Calculated properties

crystal & space group & functional & result & experiment \\
\hline
TaOBr$_2$Cl & C2/m, No. 12 & r2SCAN+rVV10 shifted to the HSE06 gap & RI at 589 nm (along b) 2.19; n(589 nm) at 18° from c 2.21; 589 nm refractive index along an indicatrix axis inclined at 13° to a 2.39 & - \\
Fr$_3$AmSb$_2$O$_6$ & P$\bar{3}$m1, No. 164 & r2SCAN shifted to the HSE06 gap & n$_o$(589 nm) 1.95; n (E ∥ c, λ = 589 nm) 1.85 & - \\
BeB2C2 & Pmmn & r2SCAN shifted to the HSE06 gap & refractive index at 589 nm for light polarized along a 3.56; RI at 589 nm (along b) 2.55; n (E ∥ c, λ = 589 nm) 3.48 & - \\
BaFeSi4O10 & P4/ncc & r2SCAN+U shifted to the HSE06 gap & n$_o$(589 nm) 1.63; n (E ∥ c, λ = 589 nm) 1.65 & refractive index = 1.621 (gillespite, at 589 nm, in the basal plane), refractive index = 1.619 (gillespite, at 589 nm, along c) \\
NiFe(PO$_4$)$_2$ & R3, No. 146 & r2SCAN+U shifted to the HSE06 gap & n$_o$(589 nm) 1.33; n (E ∥ c, λ = 589 nm) 1.62 & - \\
C$_{11}$H$_{18}$O$_3$ & P2$_1$, No. 4 & r2SCAN+rVV10 shifted to the HSE06 gap & 589 nm refractive index along an indicatrix axis inclined at 15° to a 1.56; RI at 589 nm (along b) 1.60; n(589 nm) at 12° from c 1.68 & - \\
SrSiN$_2$ & C2/c, No. 15 & r2SCAN shifted to the HSE06 gap & refractive index at 589 nm for light polarized along a 2.15; RI at 589 nm (along b) 2.15; refractive index at 589 nm normal to the ab plane 2.19 & - \\
BaCuF$_5$ & Immm, No. 71 & r2SCAN shifted to the HSE06 gap & refractive index at 589 nm for light polarized along a 1.50; RI at 589 nm (along b) 1.85; n (E ∥ c, λ = 589 nm) 1.86 & - \\
Ti$_2$Ru$_3$Sb$_2$ & R3m, No. 160 & r2SCAN shifted to the HSE06 gap & n$_o$(589 nm) 6.84; n (E ∥ c, λ = 589 nm) 6.66 & - \\
Li$_2$CdO$_2$ & P$\bar{3}$m1, No. 164 & r2SCAN shifted to the HSE06 gap & n$_o$(589 nm) 1.93; n (E ∥ c, λ = 589 nm) 1.96 & - \\
C$_{11}$H$_{18}$N$_8$O$_3$ & Pmn2$_1$, No. 31 & r2SCAN+rVV10 shifted to the HSE06 gap & refractive index at 589 nm for light polarized along a 1.76; RI at 589 nm (along b) 1.58; n (E ∥ c, λ = 589 nm) 1.69 & - \\
Mn$_2$ZrF$_8$ & C2/m, No. 12 & r2SCAN+U shifted to the HSE06 gap & n(589 nm) at 26° from c 1.53; RI at 589 nm (along b) 1.55; 589 nm refractive index along an indicatrix axis inclined at 15° to a 1.56 & - \\
TmCu3S3 & R-3 & r2SCAN shifted to the HSE06 gap & n$_o$(589 nm) 3.01; n (E ∥ c, λ = 589 nm) 3.19 & - \\
Sr$_2$ZnN$_2$ & I4/mmm, No. 139 & r2SCAN shifted to the HSE06 gap & n$_o$(589 nm) 2.33; n (E ∥ c, λ = 589 nm) 3.30 & - \\
NaPtPuO$_6$ & P$\bar{3}$1c, No. 163 & r2SCAN shifted to the HSE06 gap & n$_o$(589 nm) 3.14; n (E ∥ c, λ = 589 nm) 2.39 & - \\
RaThP$_2$ & R$\bar{3}$m, No. 166 & r2SCAN+rVV10 shifted to the HSE06 gap & n$_o$(589 nm) 3.31; n (E ∥ c, λ = 589 nm) 3.00 & - \\
BaAgScSe$_3$ & P2$_1$/m, No. 11 & r2SCAN+rVV10 shifted to the HSE06 gap & 589 nm refractive index along an indicatrix axis inclined at 31° to a 2.88; RI at 589 nm (along b) 2.96; n(589 nm) at 49° from c 3.05 & - \\
wurtzite LiBr & P63mc & r2SCAN shifted to the HSE06 gap & n$_o$(589 nm) 1.68; n (E ∥ c, λ = 589 nm) 1.69 & LiBr (Fm-3m): refractive index = 1.784 (at 589 nm, 298 K); LiBr (cubic, Fm-3m): refractive index = 1.778 (single crystal, at 1000 nm, 298 K) \\
Rb$_2$Sc$_2$In$_2$O$_7$ & P$\bar{3}$1m, No. 162 & r2SCAN shifted to the HSE06 gap & n$_o$(589 nm) 1.96; n (E ∥ c, λ = 589 nm) 1.90 & - \\
Sr$_2$FeN$_2$ & P$\bar{1}$, No. 2 & r2SCAN shifted to the HSE06 gap & n(589 nm) at 43° from c 2.72; 589 nm refractive index along an indicatrix axis inclined at 32° to a 2.92; real part of the refractive index at 589 nm with the electric field 11° off the b axis 3.40 & - \\
CaCl$_6$MnTl$_2$ & No. 148 & r2SCAN+U+rVV10 shifted to the HSE06 gap & n$_o$(589 nm) 1.94; n (E ∥ c, λ = 589 nm) 1.92 & - \\
MgVP$_2$O$_7$ & P$\bar{1}$, No. 2 & r2SCAN+U shifted to the HSE06 gap & n(589 nm) at 32° from c 1.68; 589 nm refractive index along an indicatrix axis inclined at 49° to a 1.69; real part of the refractive index at 589 nm with the electric field 30° off the b axis 1.70 & - \\
CsAg$_3$SeS & P3m1, No. 156 & r2SCAN+rVV10 shifted to the HSE06 gap & n$_o$(589 nm) 2.46; n (E ∥ c, λ = 589 nm) 2.33 & - \\
CuHfNS & R$\bar{3}$m, No. 166 & r2SCAN shifted to the HSE06 gap & n$_o$(589 nm) 2.89; n (E ∥ c, λ = 589 nm) 3.08 & - \\
La2I3Cl3 & P-6 & r2SCAN shifted to the HSE06 gap+SOC & n$_o$(589 nm) 2.21; n (E ∥ c, λ = 589 nm) 2.22 & - \\
Hf$_2$(PO$_4$)$_2$(SeO$_4$) & Cc, No. 9 & r2SCAN shifted to the HSE06 gap & refractive index n for 589 nm light polarised nearly normal to the b–c plane 1.65; RI at 589 nm (along b) 1.66; n(589 nm) at 7° from c 1.67 & - \\
C$_{12}$H$_{36}$Cl$_2$MoP$_4$ & I$\bar{4}$2m, No. 121 & r2SCAN+rVV10 shifted to the HSE06 gap & n$_o$(589 nm) 1.80; n (E ∥ c, λ = 589 nm) 1.77 & - \\
BiMgVO$_5$ & P2$_1$/c, No. 14 & r2SCAN shifted to the HSE06 gap & refractive index n for 589 nm light polarised nearly normal to the b–c plane 2.09; n(589 nm) at 5° from c 2.15; RI at 589 nm (along b) 2.19 & - \\
K2ReBrCl6 & P1 & r2SCAN+rVV10 shifted to the HSE06 gap & n(589 nm) at 32° from c 0.72; real part of the refractive index at 589 nm with the electric field 40° off the b axis 1.83; 589 nm refractive index along an indicatrix axis inclined at 5° to a 1.95 & - \\
C21H14O2Se & P1 & r2SCAN+rVV10 shifted to the HSE06 gap & n(589 nm) at 39° from c 1.74; n(589 nm) at 51° from c 2.07; 589 nm refractive index along an indicatrix axis inclined at 42° to a 2.17 & - \\
NaPuSn$_2$Br$_8$ & P$\bar{1}$, No. 2 & r2SCAN+rVV10 shifted to the HSE06 gap & 589 nm refractive index along an indicatrix axis inclined at 38° to a 2.01; n(589 nm) at 41° from c 2.04; real part of the refractive index at 589 nm with the electric field 49° off the b axis 2.05 & - \\
Rb4Ca3H10 & I4/mmm & r2SCAN shifted to the HSE06 gap & n$_o$(589 nm) 1.71; n (E ∥ c, λ = 589 nm) 1.70 & - \\